DFT results

La₂Cu₃Ga₆ in #189, (101̄0) slab, thickness t = 13.1 Å by hybrid DFT (HSE06) → calculated band gap 0.0 eV
CaNi2Cu4 in I4/mmm, (100) surface, 9.3 Å film by DFT-PBEsol → electronic DOS in a window of about ±0.2 eV centered on the Fermi energy 0.692 states/eV per atom
Cd₂Pb₂PAs₃ in #5 by DFT (r2SCAN) → formation energy per atom 0.0 eV per atom
Pd₆CuZn₂ in #69, neutral hydrogen interstitial defect, supercell size: 27 atoms by DFT (r2SCAN) → maximum host-atom displacement 0.106 angstrom
TaNb3Co8 in P3m1 by DFT-PBEsol → electronic DOS in a window of about ±0.4 eV centered on the Fermi energy 1.448 states/eV per atom, spin polarization near the Fermi level -5.47 %, largest local magnetic moment (spin contribution) 0.458 μ_B
Nb₂WMoSe₈ in #187, neutral tungsten on the niobium site, supercell size: 36 atoms by rVV10 → electronic DOS in a window of about ±0.4 eV centered on the Fermi energy 0.416 states/eV per atom
Ca2Al2O5 in Ima2, P substituting for O (site 3 of 3), 1 in 20 by DD-PBE0 → calculated energy separation between the highest filled and lowest empty states 2.959 eV, net magnetic moment of the simulation cell (spin only) 1 μ_B, largest local magnetic moment (spin contribution) 0.392 μ_B
Zr₂InAl in #139, cadmium dopant on an aluminum site, sublattice concentration 1/8 by r2SCAN+rVV10 → electronic DOS in a window of about ±0.4 eV centered on the Fermi energy 0.634 states/eV per atom
1T-ZrTe₂, strontium dopant on a zirconium site, sublattice concentration 1/9 by rVV10 (remark: doubtful) → electronic DOS in a window of about ±0.4 eV centered on the Fermi energy 0.336 states/eV per atom
Mg₂YAg in #63, neutral boron interstitial defect, 32-atom supercell, referenced to the pure elements by DFT-PBEsol → defect formation energy 1.0 eV
ferroelectric LiTaO₃ in #161, tellurium dopant on a tantalum site, doped with 12.5% tellurium by DFT (r2SCAN) (remark: doubtful) → net magnetic moment of the simulation cell (spin only) 0.407 μ_B, largest local magnetic moment (spin contribution) 0.070 μ_B
Ba₂CaTaO₆ in #12 by DFT-PBEsol → electronic DOS in a window of about ±0.4 eV centered on the Fermi energy 0.889 states/eV per atom
Zr₂MoSi₆ in #21, neutral molybdenum on the silicon site (next to 1 Mo, 5 Si and 4 Zr), 36-atom supercell, referenced to the pure elements by DFT (LDA) (remark: doubtful: it includes the strain energy of another functional's geometry) → defect formation energy 2.4 eV
LaPSe in Pnma by TASK → calculated band gap 0.2 eV
In₅As₃S₃ in #6, cadmium dopant on an indium site (next to 4 As), sublattice concentration 1/15 by r2SCAN+D3(BJ) (remark: doubtful: the moment doesn't fit the electron count, so bands are partly filled on this k-mesh) → net magnetic moment of the simulation cell (spin only) 0.505 μ_B, largest local magnetic moment (spin contribution) 0.068 μ_B
NaAgF₂ in #166, (010) slab, thickness t = 9.8 Å by DFT (r2SCAN) → specific surface energy 0.3 J m-2